With RPBE on r2SCAN+rVV10 geometries, we obtain for a shorted capacitor of wurtzite Al0.67Sc0.33N (0001) between Mo(110) electrodes (8 cation planes thick, ordered alloy with zigzag chains of the rarer cation, bcc Mo strained to fit the film, abrupt single-domain model, with Ru in place of the metal of the electrode's first plane at its top interface, polarized toward the top interface) (remark: not checked against measurements; an electrode reconstructed) a top-interface electron barrier change from the unmodified interface of -0.10 eV.
Calculations on a shorted MIM capacitor with a wurtzite Al$_{0.67}$Sc$_{0.33}$N(0001) dielectric and Pt(111) electrodes (8 cation planes, ordered alloy, rarer cation in zigzag chains, fcc Pt strained to fit, abrupt single-domain slab, top electrode terminated by an Ru plane in place of its first Pt plane, P pointing toward the top interface) with r2SCAN+rVV10 (remark: not checked against measurements) yield a top-interface electron barrier change from the unmodified interface of -0.37 eV.